First-principles data

W7MoSe16 (P-6m2) by r2SCAN+rVV10 and r2SCAN => C11 201 GPa, C12 42.8 GPa, C13 11.0 GPa, C33 48.3 GPa, C44 16.1 GPa
monoclinic TaMnLaSrO6 (Pc) by r2SCAN+U and HSE06 => C11 246 GPa, C12 108 GPa, C13 115 GPa, C22 214 GPa, C23 107 GPa, C33 227 GPa
Be2Ge2As3P (C2) by DFT (r2SCAN) => C11 161 GPa, C12 48.9 GPa, C13 31.9 GPa, C22 141 GPa, C23 50.8 GPa, C33 158 GPa
sulvanite-type TaCu3Te4 by r2SCAN+rVV10 and r2SCAN => C11 69.8 GPa, C12 22.2 GPa, C44 25.7 GPa
orthorhombic ZnCu2SiSe2S2 (Fmm2) by DFT (r2SCAN) => C44 44.3 GPa, C55 48.1 GPa, C66 21.5 GPa
monoclinic Cr2CaO7 (P2_1) by DFT (r2SCAN) => C46 1.4 GPa
tetragonal InLa5Se8 (I-4) by r2SCAN+rVV10 and r2SCAN => C16 6.3 GPa
cubic Cr4CoMgO8 (F-43m) by r2SCAN+U and HSE06 => C11 265 GPa, C12 157 GPa, C44 95.9 GPa
BaSc2O(BO3)2 (R32) by DFT (r2SCAN) => C11 118 GPa, C12 54.1 GPa, C13 59.9 GPa, C33 102 GPa, C44 7.0 GPa, C14 1.5 GPa
cubic BeO (F-43m) by DFT (r2SCAN) => C11 364 GPa, C12 157 GPa, C44 227 GPa
tetragonal CoAsO4 (I4_1md) by r2SCAN+U => C11 529 GPa, C12 5.1 GPa, C13 146 GPa, C33 626 GPa, C44 173 GPa, C66 24.2 GPa
Ge2ON2 (Cmc21) by DFT (r2SCAN) => C44 105 GPa, C55 36.8 GPa, C66 47.2 GPa
rhombohedral FeNi2SbO6 (R3) by r2SCAN+U and HSE06 => C11 334 GPa, C12 147 GPa, C13 135 GPa, C33 297 GPa, C44 95.2 GPa, C14 1.4 GPa
TeSe3O9 (Cc) by DFT (r2SCAN) => C46 8.4 GPa
GeAsP (C2) by r2SCAN+rVV10 and r2SCAN => C44 43.6 GPa, C55 17.4 GPa, C66 14.4 GPa, C15 -2.5 GPa, C25 -4.5 GPa, C35 -15.4 GPa
HfZrS6 (Pm) by r2SCAN+rVV10 and r2SCAN => C11 115 GPa, C12 24.4 GPa, C13 11.9 GPa, C22 163 GPa, C23 18.9 GPa, C33 53.2 GPa